DFT results

Compound & System & Method & Remark & Theoretical mean energy of the majority-spin Tc d level in the gap above the valence band edge [eV] & Theoretical bottom of the majority-spin Tc d level in the gap, above the valence band edge [eV] & Theoretical upper edge of the majority-spin Tc d in-gap level relative to the VBM [eV] & Filling of the majority-spin Tc d level in the gap [%] & Localization on Tc of the majority-spin Tc d level in the gap [%] \\
\hline
2H-MoS2 (P63/mmc) with Tc on 4.17% of the Mo sites (7.7×10²⁰ cm⁻³) & bulk layered crystal, periodic array of neutral dopants, at the undoped r2SCAN+rVV10 lattice, site symmetry mm2, no spin-orbit coupling & TASK on r²SCAN+rVV10 geometries & not checked against measurements; another form is close in energy, and other methods may prefer it & 0.75 & 0.57 & 0.82 & 99 & 31 \\